Computed values

| Compound | Space group | System | Theory | Remark | Result | measured |
|---|---|---|---|---|---|---|
| RbNa(NO3)2 | Pc, no. 7 | - | r²SCAN | - | net magnetic moment μ 0.00 Bohr magnetons per atom | - |
| La2WO5(O2) | P2_12_12_1, no. 19 | - | r2SCAN+rVV10 | - | crystal density 7.51 g/cm³; ΔE vs. competing phases 48 meV per atom; cohesive energy 6.62 eV/atom | - |
| Ca4SiO2 | Amm2, no. 38 | - | r²SCAN | the magnetic order is undecided | net magnetic moment μ 0.02 Bohr magnetons per atom | - |
| MnN2 | P-4m2 | - | r²SCAN | - | crystal density 3.65 g/cm³; ΔE vs. competing phases 961 meV per atom; cohesive energy 3.70 eV/atom; DOS(E_F) 0.29 per eV per atom | - |
| Hf2Ti5 | R-3m, no. 166 | (11-20) facet | GGA-PBEsol | - | surface energy γ 2.08 J m-2 | - |
| Ta2Se5 | Pmmn | - | r2SCAN+rVV10 | - | crystal density 7.50 g/cm³; ΔE vs. competing phases 78 meV per atom; cohesive energy 5.07 eV/atom; DOS(E_F) 0.20 per eV per atom | - |
| AlVO(BO3) | Pnma, no. 62 | - | r2SCAN+U | - | net magnetic moment μ 0.00 Bohr magnetons per atom | - |
| RbLiFe2O4 | P-62c, no. 190 | - | r2SCAN+U | - | enthalpy of formation -1.84 eV/atom | - |
| Hf2VMn3 | P6_3/mmc, no. 194 | - | r2SCAN with spin-orbit coupling in second variation | - | orbital contribution μ_L to the moment of the most magnetic atom in r²SCAN -0.009 Bohr magnetons | - |
| TaW | R-3m, no. 166 | - | r²SCAN | - | net magnetic moment μ 0.00 Bohr magnetons per atom | - |
| NaLaV2O6 | Fm-3m | double counting: following, bands: r2scan, kelvin: 600 | r2SCAN+DMFT at 600 K | - | magnetic-ion contribution to the states at the poorer edge of the DMFT gap (0 if there is no gap or a wide band sets it) 0.00 % | - |
| NiInO3 | R3 | - | r2SCAN+U | - | crystal density 6.75 g/cm³; ΔE vs. competing phases 137 meV per atom | - |
| Mn2MoF7 | Cc, no. 9 | (100) facet | r2SCAN+U | may be polar | surface energy γ 0.80 J m-2 | - |
| HoCCl6 | P6_3/m, no. 176 | - | r2SCAN+rVV10 | - | crystal density 2.57 g/cm³; ΔE vs. competing phases 236 meV per atom | - |
| BaZnO | Cmcm, no. 63 | - | PET-MAD, harmonic, on a structure that the potential relaxed and DFT didn't | - | minimum optical mode frequency at Γ from a machine-learning force field (MLFF, imaginary modes negative) 19 cm^-1; highest Γ-point phonon frequency without LO-TO splitting (machine-learning potential) 480 cm^-1; MLIP-predicted frequency of the softest cell-doubling mode (negative for an unstable mode) 10 cm^-1; imaginary soft-mode frequency from an ML potential (most negative value, 0 if none) 0 cm^-1; phonon ω_max (MLIP) 480 cm^-1; first moment of the normalised phonon DOS from a machine-learned potential 149 cm^-1 | - |
| Sc21Mn3Ni4 | P-6m2 | - | the learned potential PET-OMATPES, at its own relaxed structure and not DFT's | - | volume V after geometry optimisation with a machine-learned force field 21.25 Å³/atom; MLFF-predicted E_form after MLFF relaxation -0.100 eV/atom; ML-potential decomposition energy (negative if stable, all structures relaxed with the same potential) 74 meV per atom | - |
| Ba3RhAs3 | Cmcm, no. 63 | - | r²SCAN | - | enthalpy of formation -0.96 eV/atom | - |
| SrFe4O7 | C2/c, no. 15 | - | r2SCAN+U | - | cell volume per atom 14.9 Å³/atom | - |
| CuAlBPN4 | I-4 | - | r²SCAN | - | crystal density 4.56 g/cm³; ΔE vs. competing phases 132 meV per atom; cohesive energy 5.31 eV/atom | - |
| Co8AlSi4 | R-3m | - | r²SCAN | - | shear modulus G 98 GPa; Young's modulus 255 GPa | - |
| 2H-WSe2 | P63/mmc | (0001) surface | r2SCAN+rVV10 | - | surface energy γ 0.20 J m-2 | - |
| NiAuTe | C2/m, no. 12 | NM calculation | r2SCAN+rVV10 | - | calculated energy band gap 0.00 eV | - |
| alpha-BaCu2S2 | - | - | HSE06, with r2SCAN's spin-orbit correction | - | calculated bandgap of the PV cell absorber 2.07 eV | band gap 2.3 eV (α) |
| CdI2Cl3 | P-1 | - | HSE | - | calculated minimum direct band gap 1.75 eV; calculated E_g (with SOC) 1.63 eV | - |